Q: What does DFT (r2SCAN) give for Sc2GeO in R-3m?
A: The D<sub>calc</sub> is 4.90 g/cm^3 and the density of states at the Fermi level is 0.61 per eV per atom.

Task: estimate the DFT (r2SCAN) result for Y<sub>2</sub>O<sub>2</sub>S in Immm, orthorhombic.
Answer: D<sub>calc</sub> 4.15 g/cm^3, decomposition energy ΔE<sub>d</sub> (compound minus competing phases) 79 meV/atom and cohesive energy per atom 6.81 eV atom⁻¹
When Y2O2S (trigonal, P-3m1) is measured, the density is 4.86 g/cm³ (293 K).

Task: estimate the r2SCAN+rVV10 result for RaLiI<sub>3</sub> in Cmcm, orthorhombic.
Answer: D<sub>calc</sub> 5.46 g/cm^3, decomposition energy ΔE<sub>d</sub> (compound minus competing phases) 10 meV/atom and cohesive energy per atom 3.31 eV atom⁻¹

Q: What does r2SCAN+rVV10 give for Co<sub>2</sub>LiKO<sub>4</sub> in R-3m, rhombohedral?
A: The D<sub>calc</sub> is 5.07 g/cm^3 and the cohesive energy per atom is 4.61 eV atom⁻¹.

Task: estimate the DFT (r2SCAN) result for ThCr2Si2-type Rh<sub>2</sub>BaAs<sub>2</sub>.
Answer: D<sub>calc</sub> 7.65 g/cm^3, decomposition energy ΔE<sub>d</sub> (compound minus competing phases) -102 meV/atom, cohesive energy per atom 4.67 eV atom⁻¹ and density of states at the Fermi level 0.65 per eV per atom

Task: estimate the DFT (r2SCAN) result for Al<sub>4</sub>Si<sub>7</sub>P<sub>5</sub> in P-4m2, tetragonal.
Answer: D<sub>calc</sub> 2.38 g/cm^3, decomposition energy ΔE<sub>d</sub> (compound minus competing phases) 53 meV/atom, cohesive energy per atom 4.35 eV atom⁻¹ and density of states at the Fermi level 0.17 per eV per atom

Q: What does DFT (r2SCAN) give for MgTl2 in I4/mmm?
A: The D<sub>calc</sub> is 9.10 g/cm^3, the cohesive energy per atom is 1.94 eV atom⁻¹ and the density of states at the Fermi level is 0.40 per eV per atom.

Task: estimate the DFT (r2SCAN) result for Rh<sub>2</sub>Ni<sub>2</sub>LaGe in Cmmm, orthorhombic.
Answer: D<sub>calc</sub> 9.36 g/cm^3, decomposition energy ΔE<sub>d</sub> (compound minus competing phases) 30 meV/atom, cohesive energy per atom 5.26 eV atom⁻¹ and density of states at the Fermi level 0.58 per eV per atom

Q: What does DFT (PBE) give for CoMgSi<sub>2</sub> in Cmcm, orthorhombic?
A: The D<sub>calc</sub> is 4.17 g/cm^3, the decomposition energy ΔE<sub>d</sub> (compound minus competing phases) is 25 meV/atom, the cohesive energy per atom is 4.27 eV atom⁻¹ and the density of states at the Fermi level is 0.36 per eV per atom.

Q: What does DFT (r2SCAN) give for NbAlO<sub>3</sub> in P-6m2, hexagonal?
A: The D<sub>calc</sub> is 5.50 g/cm^3 and the cohesive energy per atom is 6.66 eV atom⁻¹.

Q: What does DFT (r2SCAN) give for PtOs<sub>2</sub>B in P-3m1, trigonal?
A: The D<sub>calc</sub> is 19.36 g/cm^3, the decomposition energy ΔE<sub>d</sub> (compound minus competing phases) is 118 meV/atom, the cohesive energy per atom is 7.08 eV atom⁻¹ and the density of states at the Fermi level is 0.50 per eV per atom.

Q: What does r2SCAN+rVV10 give for RuTh<sub>2</sub>Si<sub>3</sub> in Imm2, orthorhombic?
A: The D<sub>calc</sub> is 8.80 g/cm^3, the decomposition energy ΔE<sub>d</sub> (compound minus competing phases) is 51 meV/atom, the cohesive energy per atom is 6.48 eV atom⁻¹ and the density of states at the Fermi level is 0.45 per eV per atom.

Q: What does DFT (PBE) give for Sr3Ir4Sb4 in I-43m?
A: The D<sub>calc</sub> is 9.14 g/cm^3, the decomposition energy ΔE<sub>d</sub> (compound minus competing phases) is 126 meV/atom, the cohesive energy per atom is 4.55 eV atom⁻¹ and the density of states at the Fermi level is 1.16 per eV per atom.

Q: What does DFT (r2SCAN) give for LiPdCu6 in P4/mmm?
A: The D<sub>calc</sub> is 8.63 g/cm^3, the cohesive energy per atom is 3.73 eV atom⁻¹ and the density of states at the Fermi level is 0.231 per eV per atom.

Q: What does DFT (r2SCAN) give for RhNaKH<sub>5</sub> in Pmm2, orthorhombic?
A: The D<sub>calc</sub> is 2.67 g/cm^3, the decomposition energy ΔE<sub>d</sub> (compound minus competing phases) is 52 meV/atom and the cohesive energy per atom is 2.71 eV atom⁻¹.

Task: estimate the DFT (PBEsol) result for Au<sub>2</sub>KSi<sub>2</sub> in I4/mmm, tetragonal.
Answer: D<sub>calc</sub> 8.24 g/cm^3 and density of states at the Fermi level 0.44 per eV per atom

Q: What does DFT (r2SCAN) give for chalcopyrite FeCuSe<sub>2</sub>?
A: The D<sub>calc</sub> is 5.46 g/cm^3 and the cohesive energy per atom is 3.76 eV atom⁻¹.
Experimentally, FeCuSe2 (I-42d) has a density of 5.45 g/cm³ (eskebornite, X-ray density).

Q: What does DFT (r2SCAN) give for ThSbS in Immm, orthorhombic?
A: The D<sub>calc</sub> is 7.66 g/cm^3, the decomposition energy ΔE<sub>d</sub> (compound minus competing phases) is 35 meV/atom, the cohesive energy per atom is 5.39 eV atom⁻¹ and the density of states at the Fermi level is 0.12 per eV per atom.

Task: estimate the DFT (r2SCAN) result for ScCaS<sub>2</sub> in R-3m, rhombohedral.
Answer: D<sub>calc</sub> 3.10 g/cm^3, decomposition energy ΔE<sub>d</sub> (compound minus competing phases) 46 meV/atom and density of states at the Fermi level 0.42 per eV per atom

Task: estimate the r2SCAN+rVV10 result for Mo<sub>3</sub>KTe<sub>9</sub> in Cm, monoclinic.
Answer: D<sub>calc</sub> 6.19 g/cm^3, decomposition energy ΔE<sub>d</sub> (compound minus competing phases) 104 meV/atom, cohesive energy per atom 3.46 eV atom⁻¹ and density of states at the Fermi level 0.20 per eV per atom

Q: What does r2SCAN+rVV10 give for Cd<sub>9</sub>Te<sub>8</sub>Cl<sub>2</sub> in C2, monoclinic?
A: The D<sub>calc</sub> is 5.38 g/cm^3, the decomposition energy ΔE<sub>d</sub> (compound minus competing phases) is 52 meV/atom and the cohesive energy per atom is 2.43 eV atom⁻¹.

Q: What does DFT (r2SCAN) give for beta-AuTi<sub>3</sub>?
A: The D<sub>calc</sub> is 8.61 g/cm^3, the decomposition energy ΔE<sub>d</sub> (compound minus competing phases) is -109 meV/atom, the cohesive energy per atom is 4.75 eV atom⁻¹ and the density of states at the Fermi level is 0.86 per eV per atom.

Task: estimate the DFT (r2SCAN) result for SnZrTe in P4/nmm, tetragonal.
Answer: D<sub>calc</sub> 7.60 g/cm^3, decomposition energy ΔE<sub>d</sub> (compound minus competing phases) -34 meV/atom, cohesive energy per atom 4.50 eV atom⁻¹ and density of states at the Fermi level 0.20 per eV per atom
Experimentally, it has a density of 7.826 g/cm³ (tetragonal, calculated from X-ray cell).

Q: What does r2SCAN+rVV10 give for PdPrSb<sub>2</sub> in P4/nmm, tetragonal?
A: The D<sub>calc</sub> is 8.18 g/cm^3, the decomposition energy ΔE<sub>d</sub> (compound minus competing phases) is 0 meV/atom and the density of states at the Fermi level is 0.62 per eV per atom.

Q: What does r2SCAN+rVV10 give for HgCsSb in P-6m2, hexagonal?
A: The D<sub>calc</sub> is 6.40 g/cm^3, the decomposition energy ΔE<sub>d</sub> (compound minus competing phases) is -54 meV/atom, the cohesive energy per atom is 1.92 eV atom⁻¹ and the density of states at the Fermi level is 0.03 per eV per atom.

Q: What does r2SCAN+rVV10 give for HfCu<sub>2</sub>Tl<sub>2</sub>Se<sub>4</sub> in C222, orthorhombic?
A: The D<sub>calc</sub> is 7.68 g/cm^3, the decomposition energy ΔE<sub>d</sub> (compound minus competing phases) is 50 meV/atom and the cohesive energy per atom is 4.10 eV atom⁻¹.

Task: estimate the r2SCAN+rVV10 result for AuAgCs<sub>3</sub>I<sub>5</sub> in Pnma, orthorhombic.
Answer: D<sub>calc</sub> 5.08 g/cm^3, decomposition energy ΔE<sub>d</sub> (compound minus competing phases) 20 meV/atom and cohesive energy per atom 2.80 eV atom⁻¹

Q: What does DFT (r2SCAN) give for Nb5GaSn2 in I4/mcm?
A: The D<sub>calc</sub> is 8.73 g/cm^3, the decomposition energy ΔE<sub>d</sub> (compound minus competing phases) is -20 meV/atom, the cohesive energy per atom is 5.50 eV atom⁻¹ and the density of states at the Fermi level is 0.55 per eV per atom.

Task: estimate the r2SCAN+rVV10 result for TlSrI3 in R-3.
Answer: D<sub>calc</sub> 4.78 g/cm^3, decomposition energy ΔE<sub>d</sub> (compound minus competing phases) 49 meV/atom and cohesive energy per atom 3.15 eV atom⁻¹

Q: What does DFT (r2SCAN) give for Tl<sub>4</sub>GeO<sub>4</sub> in I4<sub>1</sub>/a, tetragonal?
A: The D<sub>calc</sub> is 7.62 g/cm^3 and the decomposition energy ΔE<sub>d</sub> (compound minus competing phases) is 17 meV/atom.

Q: What does r2SCAN+U give for WRhO<sub>4</sub> in Cmmm, orthorhombic?
A: The D<sub>calc</sub> is 8.86 g/cm^3 and the decomposition energy ΔE<sub>d</sub> (compound minus competing phases) is 61 meV/atom.

Task: estimate the DFT (r2SCAN) result for Be<sub>3</sub>Os in I4/mmm, tetragonal.
Answer: D<sub>calc</sub> 9.54 g/cm^3 and cohesive energy per atom 5.20 eV atom⁻¹